Calculated properties

MoSi2-type TaNi₂(112)/β-BeO₂H₂(001) interface
functional: r2SCAN+rVV10 with HSE06 band edges
remark: this method failed a lab check: a barrier's change between two metals on one substrate
electron barrier: 2.45 eV
hole barrier: 5.15 eV

Ti-for-Ni substitution at the NiGe/Ge interface, NiGe(101) ∥ Ge(111), incorporated dose: 1.79x10^14 at/cm2
functional: HSE
remark: an idealized interface; the same calculation in r2SCAN failed its lab check
energy relative to the main interface site (in place of Ni, in the second atomic layer of NiGe): 0.00 eV
energy relative to the main interface site (in place of Ge, in the third atomic layer of NiGe): -0.01 eV
energy relative to the main interface site (in place of Ni, in the interior of NiGe): 0.84 eV

GdSi on AlP(001)
functional: r2SCAN with HSE06 band edges
remark: this method failed a lab check: a barrier's change between two contacts on one III–V crystal; this method failed a lab check: a barrier's change between two nitrides or other such compounds on Si or Ge; 4f levels left out
electron barrier: 0.25 eV
hole barrier: 2.01 eV

interstitial hydrogen impurity at the film-substrate interface of GaAs on Ge(001), incorporated dose: 1.55x10^14 at/cm2
functional: r²SCAN
remark: another sort of site lies lower
energy relative to the main interface site (as an interstitial, in the interior of Ge): 0.12 eV
energy relative to the main interface site (as an interstitial, in the interface): 0.00 eV
energy relative to the main interface site (as an interstitial, in the interior of GaAs): 0.42 eV

H interstitial defect at the TiSi₂ (C54)(010) / Si(001) interface, incorporated dose: 1.35x10^14 at/cm2
functional: r²SCAN
remark: an idealized interface; this method failed its lab check
shift of the electron barrier (doped less clean): -0.04 eV

P3121 IrGe4(0001) on Fm-3m K2Pt(111)
functional: r2SCAN+rVV10
remark: this method failed a lab check: work of separation
work of separation: 1.40 J/m²

Pb(111) deposited on ZrO₂(100) (polar orthorhombic hafnia type)
functional: r2SCAN+rVV10
spacing: 2.73 Å

Al in place of Si at the interface of TiN(111) on Si(111), 1.95×10¹⁴ per cm²
functional: HSE
remark: a lone dopant may differ; an idealized interface; the same calculation in r2SCAN failed its lab check
electron barrier: 0.39 eV
hole barrier: 0.76 eV

cubic NiAl(111) deposited on orthorhombic Sr₂Si(100)
functional: r2SCAN+rVV10
remark: this method failed a lab check: work of separation
work of separation: 1.90 J/m²

P21/m MoTe2(001) on P3121 BeF2(10-11)
functional: r2SCAN+rVV10
shortest distance across: 3.09 Å
interface dipole: -0.58 eV

Ni3B on GaP(110)
functional: r2SCAN with HSE06 band edges
remark: this method failed its lab check
electron barrier: 1.30 eV
hole barrier: 0.93 eV

As_Si at the Ti₅Si₃(101̄1)/Si(001) interface, incorporated dose: 1.69x10^14 at/cm2
functional: r²SCAN
remark: another sort of site lies lower; the contact is strongly strained; an idealized interface; this method failed its lab check
segregation energy (from the interior of Si): -1.12 eV
segregation energy (from the interior of Ti5Si3): 0.03 eV
partition energy (inside Ti5Si3 less inside Si): -1.15 eV

Rh₂P on top of GaN(0001)
functional: r²SCAN
interface energy: 2.31 J/m²

trigonal CdAs₂O₆(101̄2)/SiO₂(001) [I4̄2d] junction
functional: r2SCAN+rVV10 with HSE06 band edges
valence offset (film less substrate): 0.45 eV
conduction offset (film less substrate): -3.16 eV

F-43m BAs(110) on P-3m1 BaMg2Sb2(0001)
functional: r2SCAN+rVV10 with HSE06 band edges
valence offset (film less substrate): 0.23 eV
conduction offset (film less substrate): 0.82 eV

ZnSe/GaAs heterojunction, pseudomorphic on Ge(110)
functional: HSE06+SOC
remark: this method failed a lab check: barrier for electrons
electron barrier from the first layer into the second: -0.057 eV
lab value: the interface of ZnSe with GaAs: conduction band offset 0.26 eV (in size, (001) face, ZnSe on GaAs(001), Zn-rich interface, photoemission)

AlAs0.6875Sb0.3125/GaAs0.9375Sb0.0625 on In0.25Ga0.75As(001)
functional: HSE06+SOC
electron barrier from the first layer into the second: -0.369 eV
hole barrier from the first layer into the second: -0.213 eV
computed first layer's gap: 1.504 eV
computed second layer's gap: 0.922 eV

amorphous Mg1O0.61N0.26 on Si3Ge
functional: r²SCAN
remark: a learned potential made the glass; this method failed its lab check
insulator density: 2.766 g/cm³
insulator's optical permittivity: 3.708

tetragonal Ta₂Ni(211)/orthorhombic Cs₂S₃(110) interface
functional: r2SCAN+rVV10 with HSE06 band edges
remark: this method failed a lab check: a barrier's change between two metals on one substrate
electron barrier: 1.82 eV
hole barrier: 0.60 eV

a-P₀.₇Si₀.₃O₂.₀₁N₀.₂₂ on top of GaN
functional: r²SCAN
remark: a learned potential made the glass
insulator density: 1.985 g/cm³
insulator's optical permittivity: 2.076

wurtzite-derived Zn₂PN₃(100) deposited on tetragonal Ca₃BN₃(110)
functional: r2SCAN+rVV10
work of separation: 1.61 J/m²
shortest distance across: 2.04 Å
interface dipole: 1.99 eV

TiRu on top of 6H-SiC(0001)
functional: r2SCAN with HSE06 band edges
remark: this method failed its lab check
electron barrier: 1.09 eV
hole barrier: 1.82 eV

Nb₃Rh on top of GaP(110)
functional: r²SCAN
interface energy: 0.52 J/m²

cubic Ti₂C(110) deposited on cubic C(110)
functional: r2SCAN+rVV10
shortest distance across: 2.00 Å

triclinic Te₃SeO₈(001)/trigonal CaMg₂Sb₂(0001) junction
functional: r2SCAN+rVV10 with HSE06 band edges
valence offset (film less substrate): -3.43 eV
conduction offset (film less substrate): -0.69 eV

WTeS/MoS₂ van der Waals heterostructure
functional: r2SCAN+rVV10 with HSE06 band edges
electron barrier from the lower sheet into the upper: -0.218 eV

Cmcm FeAl6(001) on Fm-3m NbC(100)
functional: r2SCAN+rVV10
work of separation: 1.84 J/m²
shortest distance across: 1.83 Å
contact potential: 0.69 eV

largely disordered Ca in contact with a-Al₂O₃, interfacial oxygen 4.5 nm⁻²
functional: r2SCAN with HSE06 band edges
remark: a learned potential made the glass; doubtful
hole barrier: 5.417 eV

CaSi on top of Si(111), with segregated Al
functional: r²SCAN
interface energy: 0.54 J/m²

antifluorite Rh₂P(110) deposited on orthorhombic AlGaN₂(100) [wurtzite (11-20)]
functional: r2SCAN+rVV10
remark: this method failed a lab check: work of separation
work of separation: 2.03 J/m²

Fm-3m Ir2P(110) on F-43m BN(110)
functional: r2SCAN+rVV10
shortest distance across: 1.89 Å
interface dipole: -0.26 eV

HfSi on top of SiGe(001)
functional: r2SCAN with HSE06 band edges
electron barrier: 0.62 eV
hole barrier: 0.42 eV